Simulation summary

Calculations on the reaction ScCl* + H* → Sc* + HCl* on Sc/Si-terminated ScSi(010) (axes c < a < b) with harmonic transition-state theory on optB88-vdW//rev-vdW-DF2 (remark: the same calculation in rev-vdW-DF2 missed its lab check on barriers; the program warned about an electronic state; freeing the products takes more than this barrier; probably too high; only an estimate, as no saddle converged; a reactant or product has no intact minimum) yield a log10 of the forward rate constant in s⁻¹ at 200 °C, per site at unit coverages of -18.3, a log10 of the forward rate constant in s⁻¹ at 300 °C, per site at unit coverages of -12.5 and a log10 of the forward rate constant in s⁻¹ at 400 °C, per site at unit coverages of -8.4.

Calculations on the reaction MoCl3* → MoCl2* + Cl* on Si-terminated hexagonal MoSi2(10-11) with harmonic transition-state theory on RPBE//rev-vdW-DF2 (remark: the surface itself rearranges; no saddle, as the path falls straight to the products) yield a log10 of the forward rate constant in s⁻¹ at 200 °C of 12.9, a log10 of the forward rate constant in s⁻¹ at 300 °C of 12.9 and a log10 of the forward rate constant in s⁻¹ at 400 °C of 13.0.

Calculations on the conversion of adsorbed Al(CH3)3F and adsorbed TaF4 into adsorbed Al(CH3)2F and adsorbed Ta(CH3)F4 on Al-terminated Al3Ta(110) with harmonic transition-state theory on optB88-vdW//rev-vdW-DF2 (remark: the same calculation in rev-vdW-DF2 missed its lab check on barriers; the saddle is only one stage's, and another may be higher; DFT didn't follow the whole path) yield a log10 of the forward rate constant in s⁻¹ at 200 °C, per site at unit coverages of 6.3, a log10 of the forward rate constant in s⁻¹ at 300 °C, per site at unit coverages of 7.3, a log10 of the forward rate constant in s⁻¹ at 400 °C, per site at unit coverages of 8.0 and a lg(k_rev/s⁻¹) at 300 °C, site-normalised, unit coverages of 7.5.

Calculations on Ta(NH2)Cl3(a) + H(a) → Ta(NH2)Cl2(a) + HCl(a) on an ε-TaN(10-11) slab terminated by N atoms with harmonic transition-state theory on r²SCAN+rVV10//rev-vdW-DF2 (remark: the same calculation in rev-vdW-DF2 missed its lab check on barriers; the saddle is mainly another motion than the bond's breaking; a reactant or product has no intact minimum) yield a log10 of the forward rate constant in s⁻¹ at 200 °C, per site at unit coverages of -22.4, a log10 of the forward rate constant in s⁻¹ at 300 °C, per site at unit coverages of -16.3 and a log10 of the forward rate constant in s⁻¹ at 400 °C, per site at unit coverages of -11.9.

Calculations on the fragmentation of adsorbed CH3NC(CH2)NCH3 into CH3NCNCH3 and CH2 adspecies on Si-terminated CoSi2(111) with harmonic transition-state theory on r²SCAN+rVV10//rev-vdW-DF2 (remark: the same calculation in rev-vdW-DF2 missed its lab check on barriers; no saddle, as the path falls straight to the products) yield a log10 of the forward rate constant in s⁻¹ at 200 °C of 2.9, a log10 of the forward rate constant in s⁻¹ at 300 °C of 5.0, a log10 of the forward rate constant in s⁻¹ at 400 °C of 6.4 and a lg(k_rev/s⁻¹) at 300 °C, site-normalised, unit coverages of 2.6.

With harmonic transition-state theory on RPBE//rev-vdW-DF2, we obtain for the elementary step CH3NH* → CH2NH* + H* at the Si/Ti-terminated (0001) surface of Ti5Si3 (remark: its magnetic state may differ from rev-vdW-DF2's; the program warned about an electronic state) a log10 of the forward rate constant in s⁻¹ at 200 °C of 4.5, a log10 of the forward rate constant in s⁻¹ at 300 °C of 5.9, a log10 of the forward rate constant in s⁻¹ at 400 °C of 6.9 and a lg(k_rev/s⁻¹) at 300 °C, site-normalised, unit coverages of -0.7.

Calculations on the reaction Ru(dmpd)2* + H* → Ru(dmpd)* + Hdmpd* on Ru(0001) (Hdmpd: 2,4-dimethyl-1,3-pentadiene, dmpd: 2,4-dimethylpentadienyl) with harmonic transition-state theory on r²SCAN+rVV10//rev-vdW-DF2 (remark: the same calculation in rev-vdW-DF2 missed its lab check on barriers; the saddle is only one stage's, and another may be higher; DFT didn't follow the whole path) yield a log10 of the forward rate constant in s⁻¹ at 200 °C, per site at unit coverages of 4.2, a log10 of the forward rate constant in s⁻¹ at 300 °C, per site at unit coverages of 5.8, a log10 of the forward rate constant in s⁻¹ at 400 °C, per site at unit coverages of 6.9 and a lg(k_rev/s⁻¹) at 300 °C, site-normalised, unit coverages of -21.7.

With harmonic transition-state theory on RPBE//rev-vdW-DF2, we obtain for decomposition of adsorbed SiClN(CH3)2 to adsorbed N(CH3)2 and adsorbed SiCl on Co/Si-terminated CoSi(100) a log10 of the forward rate constant in s⁻¹ at 200 °C of 2.5, a log10 of the forward rate constant in s⁻¹ at 300 °C of 4.4, a log10 of the forward rate constant in s⁻¹ at 400 °C of 5.8 and a lg(k_rev/s⁻¹) at 300 °C, site-normalised, unit coverages of 5.4.

With harmonic transition-state theory on optB88-vdW//rev-vdW-DF2, we obtain for the dissociation of adsorbed CH3O into adsorbed HCHO and H on Rh(111) (remark: the same calculation in rev-vdW-DF2 missed its lab check on barriers) a log10 of the forward rate constant in s⁻¹ at 200 °C of 6.9, a log10 of the forward rate constant in s⁻¹ at 300 °C of 7.9, a log10 of the forward rate constant in s⁻¹ at 400 °C of 8.7 and a lg(k_rev/s⁻¹) at 300 °C, site-normalised, unit coverages of 6.8.

Calculations on H abstraction from adsorbed SiHOC(CF3)(CHC(CF3)(O)), giving SiOC(CF3)(CHC(CF3)(O))* + H*, on Ir(111) with harmonic transition-state theory on optB88-vdW//rev-vdW-DF2 (remark: the same calculation in rev-vdW-DF2 missed its lab check on barriers) yield a log10 of the forward rate constant in s⁻¹ at 200 °C of 9.3, a log10 of the forward rate constant in s⁻¹ at 300 °C of 10.0, a log10 of the forward rate constant in s⁻¹ at 400 °C of 10.5 and a lg(k_rev/s⁻¹) at 300 °C, site-normalised, unit coverages of 9.5.

With harmonic transition-state theory on rev-vdW-DF2, we obtain for the Langmuir–Hinshelwood step acac(ad) + O(ad) → CH3C(O)CHC(CH2)O(ad) + OH(ad) on Co(0001) (acac: acetylacetonate) (remark: this method missed its lab check on barriers; the barrier may be too low, as DFT didn't follow the whole path) a log10 of the forward rate constant in s⁻¹ at 200 °C, per site at unit coverages of 3.0, a log10 of the forward rate constant in s⁻¹ at 300 °C, per site at unit coverages of 4.8, a log10 of the forward rate constant in s⁻¹ at 400 °C, per site at unit coverages of 6.1 and a lg(k_rev/s⁻¹) at 300 °C, site-normalised, unit coverages of 6.0.

Calculations on the reaction Ti(NH2)Cl3* → Ti(NH)Cl3* + H* on N/Ti-terminated TiN(100) with harmonic transition-state theory on RPBE//rev-vdW-DF2 yield a log10 of the forward rate constant in s⁻¹ at 200 °C of -1.3, a log10 of the forward rate constant in s⁻¹ at 300 °C of 1.2, a log10 of the forward rate constant in s⁻¹ at 400 °C of 2.9 and a lg(k_rev/s⁻¹) at 300 °C, site-normalised, unit coverages of 6.6.

With harmonic transition-state theory on rev-vdW-DF2, we obtain for hydrogen transfer from adsorbed SiHOC(CH3)(CHC(CH3)(O)) to the Ru/Si-terminated (110) surface of CsCl-structured RuSi (forming SiOC(CH3)(CHC(CH3)(O))* + H*) (remark: this method missed its lab check on barriers) a log10 of the forward rate constant in s⁻¹ at 200 °C of 6.0, a log10 of the forward rate constant in s⁻¹ at 300 °C of 7.5, a log10 of the forward rate constant in s⁻¹ at 400 °C of 8.5 and a lg(k_rev/s⁻¹) at 300 °C, site-normalised, unit coverages of 8.3.

With harmonic transition-state theory on r²SCAN+rVV10//rev-vdW-DF2, we obtain for the decomposition SiClF3* → SiClF2* + F* over Si-terminated PtSi(011), indexed with b < a < c (remark: the same calculation in rev-vdW-DF2 missed its lab check on barriers) a log10 of the forward rate constant in s⁻¹ at 200 °C of 2.3, a log10 of the forward rate constant in s⁻¹ at 300 °C of 4.0, a log10 of the forward rate constant in s⁻¹ at 400 °C of 5.2, a lg(k_rev/s⁻¹) at 300 °C, site-normalised, unit coverages of -7.3 and a reactive sticking coefficient at 300 °C (log10) of -9.2.

Calculations on the reaction CH3CO* → CH3C* + O* on Ni/Si-terminated NiSi(111) with harmonic transition-state theory on optB88-vdW//rev-vdW-DF2 (remark: the same calculation in rev-vdW-DF2 missed its lab check on barriers) yield a log10 of the forward rate constant in s⁻¹ at 200 °C of 7.3, a log10 of the forward rate constant in s⁻¹ at 300 °C of 8.3, a log10 of the forward rate constant in s⁻¹ at 400 °C of 9.0 and a lg(k_rev/s⁻¹) at 300 °C, site-normalised, unit coverages of 0.8.

With harmonic transition-state theory on RPBE//rev-vdW-DF2, we obtain for the reaction AlH(CH3)2I* → Al(CH3)2I* + H* on Al-terminated θ-CuAl2(001) a log10 of the forward rate constant in s⁻¹ at 200 °C of 7.4, a log10 of the forward rate constant in s⁻¹ at 300 °C of 8.3, a log10 of the forward rate constant in s⁻¹ at 400 °C of 8.9 and a lg(k_rev/s⁻¹) at 300 °C, site-normalised, unit coverages of 10.3.

Calculations on the dissociation of adsorbed NHN into adsorbed NH and N on Mo(111) with harmonic transition-state theory on r²SCAN+rVV10//rev-vdW-DF2 (remark: the same calculation in rev-vdW-DF2 missed its lab check on barriers) yield a log10 of the forward rate constant in s⁻¹ at 200 °C of 12.1, a log10 of the forward rate constant in s⁻¹ at 300 °C of 12.2, a log10 of the forward rate constant in s⁻¹ at 400 °C of 12.4 and a lg(k_rev/s⁻¹) at 300 °C, site-normalised, unit coverages of -5.8.

With harmonic transition-state theory on RPBE//rev-vdW-DF2, we obtain for the reaction MoO2(NH)Cl* → MoO2NCl* + H* on Mo/N-terminated β-Mo2N(001) (remark: the program warned about an electronic state) a log10 of the forward rate constant in s⁻¹ at 200 °C of 0.0, a log10 of the forward rate constant in s⁻¹ at 300 °C of 2.3 and a log10 of the forward rate constant in s⁻¹ at 400 °C of 4.0.

With harmonic transition-state theory on optB88-vdW//rev-vdW-DF2, we obtain for scission of CH3C(C)CH2* into CH3C(C)CH* and H* on γ-TiAl(110) terminated by Al (remark: the same calculation in rev-vdW-DF2 missed its lab check on barriers) a log10 of the forward rate constant in s⁻¹ at 200 °C of 6.7, a log10 of the forward rate constant in s⁻¹ at 300 °C of 7.7, a log10 of the forward rate constant in s⁻¹ at 400 °C of 8.5 and a lg(k_rev/s⁻¹) at 300 °C, site-normalised, unit coverages of 3.5.

Calculations on the elementary step CH2CHCHCCCH2* → CH2CCCHCHCH* + H* at the Al/Ir-terminated (110) surface of IrAl with harmonic transition-state theory on r²SCAN+rVV10//rev-vdW-DF2 (remark: the same calculation in rev-vdW-DF2 missed its lab check on barriers) yield a log10 of the forward rate constant in s⁻¹ at 200 °C of 6.6, a log10 of the forward rate constant in s⁻¹ at 300 °C of 7.8, a log10 of the forward rate constant in s⁻¹ at 400 °C of 8.6, a lg(k_rev/s⁻¹) at 300 °C, site-normalised, unit coverages of 5.6 and a reactive sticking coefficient at 300 °C (log10) of 0.0.

Calculations on the fragmentation of adsorbed RuH2(PF3)3 into RuH2(PF3)2 and PF3 adspecies on Al-terminated RuAl(100) with harmonic transition-state theory on RPBE//rev-vdW-DF2 yield a log10 of the forward rate constant in s⁻¹ at 200 °C of 8.4, a log10 of the forward rate constant in s⁻¹ at 300 °C of 9.2 and a log10 of the forward rate constant in s⁻¹ at 400 °C of 9.8.

With harmonic transition-state theory on rev-vdW-DF2, we obtain for the reaction EtCpH* → (EtCp)* + H* on Ni(111) (EtCpH: 1-ethylcyclopentadiene) (remark: this method missed its lab check on barriers) a log10 of the forward rate constant in s⁻¹ at 200 °C of 11.4, a log10 of the forward rate constant in s⁻¹ at 300 °C of 11.8, a log10 of the forward rate constant in s⁻¹ at 400 °C of 12.0, a lg(k_rev/s⁻¹) at 300 °C, site-normalised, unit coverages of 5.2 and a reactive sticking coefficient at 300 °C (log10) of 0.0.

Calculations on decomposition of adsorbed Al(CH3)Cl to adsorbed AlCl and adsorbed CH3 on Al/Sc-terminated Al3Sc(111) with harmonic transition-state theory on r²SCAN+rVV10//rev-vdW-DF2 (remark: the same calculation in rev-vdW-DF2 missed its lab check on barriers) yield a log10 of the forward rate constant in s⁻¹ at 200 °C of 0.2, a log10 of the forward rate constant in s⁻¹ at 300 °C of 2.3, a log10 of the forward rate constant in s⁻¹ at 400 °C of 3.7 and a lg(k_rev/s⁻¹) at 300 °C, site-normalised, unit coverages of 5.1.

Calculations on the reaction Al(hfac)(CH3)2* → Al(hfac)(CH3)* + CH3* on Cu(111) (hfac: hexafluoroacetylacetonate) with harmonic transition-state theory on optB88-vdW//rev-vdW-DF2 (remark: the same calculation in rev-vdW-DF2 missed its lab check on barriers) yield a log10 of the forward rate constant in s⁻¹ at 200 °C of 4.0, a log10 of the forward rate constant in s⁻¹ at 300 °C of 5.1, a log10 of the forward rate constant in s⁻¹ at 400 °C of 5.9, a lg(k_rev/s⁻¹) at 300 °C, site-normalised, unit coverages of 5.5 and a reactive sticking coefficient at 300 °C (log10) of -5.6.